Computed values

r2SCAN run on Mg2Ga2O5 [C2/m] finished: theoretical density = 4.98 g cm⁻³, formation energy ΔEcp relative to the most competing phases = 27 meV/atom, atomization energy per atom = 5.08 eV atom⁻¹
r2SCAN+rVV10 run on Ru3V2O10 [P42/mnm] finished: mean atomic volume = 10.1 Å^3/atom
r2SCAN+U run on Lu2MnO4 [P21/c] finished: highest magnetic moment on any atom = 4.17 μ_B, spontaneous magnetization = 0.00 T, energy of the lowest non-ferromagnetic order relative to the ferromagnetic state = -35.2 meV per magnetic atom
r2SCAN+U run on Li5Fe3O8 [C2] finished: mean atomic volume = 8.6 Å^3/atom
r2SCAN run on Ag2MgZrO4 [P2/m] finished: shear modulus G = 37 GPa, Young's modulus E = 101 GPa
r2SCANh run on MgBeSe2 [Pna21] finished: mean atomic volume = 21.3 Å^3/atom
r2SCAN run on Ca3YTe4 [C2/m] finished: theoretical density = 4.77 g cm⁻³, formation energy ΔEcp relative to the most competing phases = 26 meV/atom, atomization energy per atom = 4.24 eV atom⁻¹, N(EF) = 0.31 per eV per atom
r2SCAN run on Cu4WO5 [P4/nmm] finished: mean atomic volume = 13.9 Å^3/atom